When Ti4Fe7O18 in P3, #143 is calculated with r2SCAN+U (remark: the magnetic order is undecided), the net magnetization is 0.14 μ_B/atom.